Simulation summary

Formula & Functional & Result \\
\hline
Fe on Ag(110) in pseudomorphic registry & r²SCAN+rVV10 & lower principal misfit strain (positive if stretched) (against fcc (110) at the same volume per atom) 13.3 %; higher principal misfit strain (positive if stretched) (against fcc (110) at the same volume per atom) 13.4 % \\
Ta on Zr(0001) in pseudomorphic registry & r²SCAN+rVV10 & ε_min relative to the film's own bcc (110) (tensile > 0) -1.8 %; ε_1 relative to its own bcc (110) (principal misfit strains ε_1 ≥ ε_2, tension positive) 20.2 %; biaxial misfit strain relative to fcc (111) at equal atomic volume (tensile positive) 10.2 % \\
Ni on Ta(110) in pseudomorphic registry & r²SCAN+rVV10 & lower principal misfit strain (positive if stretched) (against its own fcc (111)) 9.7 %; higher principal misfit strain (positive if stretched) (against its own fcc (111)) 34.4 %; lattice mismatch strain of the film against bcc (110) at the same volume per atom (positive if the film is stretched) 19.8 % \\
coherently strained Nb film on a WS2 monolayer & r²SCAN+rVV10 & ε_min relative to the film's own bcc (110) (tensile > 0) -3.8 %; ε_1 relative to its own bcc (110) (principal misfit strains ε_1 ≥ ε_2, tension positive) 17.9 %; biaxial misfit strain relative to fcc (111) at equal atomic volume (tensile positive) 8.0 % \\
Rh on W(110) in pseudomorphic registry & r²SCAN+rVV10 & lower principal misfit strain (positive if stretched) (against its own fcc (111)) -3.6 %; higher principal misfit strain (positive if stretched) (against its own fcc (111)) 18.0 %; lattice mismatch strain of the film against bcc (110) at the same volume per atom (positive if the film is stretched) 5.2 % \\